HSE06 (partly with r²SCAN force constants) + T-matrix and Boltzmann transport gives a Mg-on-Ga substitution (Mg_Ga) in Ga1 In1 O4 Zn1 (space group No. 160) (ordered structure, charge state -1, phonon-carrier scattering neglected, defect concentration 1×10²⁰ cm⁻³, directionally averaged) (remark: the same calculation in r2SCAN missed its lab check on dopants that give free carriers; the defect's scattering is probably a little low; the real, disordered material conducts heat much less well) a κ_lat(200 K) of 41.9 W/m-K, a κ_lat(400 K) of 17.2 W/m-K and a κ_lat(600 K) of 10.8 W/m-K.